compound & system & theory & remark & core-level Cu 2p3/2 binding energy (from the Fermi level, calibrated to one measured line) [eV] & core-level Cu 2p3/2 binding-energy shift (relative to the substrate's own line) [eV] & initial-state part of the Cu 2p3/2 shift (relative to the substrate's own line) [eV] & final-state (screening) part of the Cu 2p3/2 shift (relative to the substrate's own line) [eV] \\
\hline
bare Cu(111) surface & surface Cu atom (bonded to 9 Cu, and to C and Ni of the adsorbate; 0.1 Å above the adsorbate-free surface's top heavy atom; one of 3 alike) beside intact adsorbed Ni(CO)4, coverage 1.14 per nm² & r2SCAN ΔSCF on r2SCAN+rVV10 geometries & its lab check passed, but had no case like this & 933.33 & 0.53 & 0.74 & -0.21 \\